Computed values

With PBEsol, we obtain for Si7Sn (I-42m) a polycrystalline shear modulus in the Voigt-Reuss-Hill approximation of 54.24 GPa, a Young's modulus (Voigt–Reuss–Hill average) of 134.1 GPa, a C11 of 139.3 GPa, a C12 of 57.11 GPa and a C13 of 57.55 GPa.

With PBEsol, we obtain for Sc2Pd2CuAu (Amm2) a formation energy from the elements of -0.70 eV per atom.